When orthorhombic BaSrGa2Cl10 [Imm2] is calculated with SOGGA, the theoretical lowest direct bandgap is 2.350 eV.